First-principles data

* Mn_6 on the Ru(0001) surface with θ_H = 1 ML in fcc hollows, no reaction with the surface: PBEsol (remark: the same calculation in r2SCAN+rVV10 missed its lab check; a larger cell may hold a lower, longer shape; rests on an intact structure that is metastable against reacting with the surface) energy of the heaped or upright form less the flat-lying form 0.09 eV
* Ag_6 cluster on the clean RuO₂(110) surface, no reaction with the surface: PBEsol (remark: the same calculation in r2SCAN+rVV10 missed its lab check; the slab's magnetism may be an artefact) energy of the heaped or upright form less the flat-lying form 0.07 eV